compound, space group, functional, average DOS within approximately ±0.2 eV of the Fermi level [states/eV per atom]
ordered PbGe₀.₂₅Sn₀.₇₅, "P-43m, cubic", PBEsol, 0.178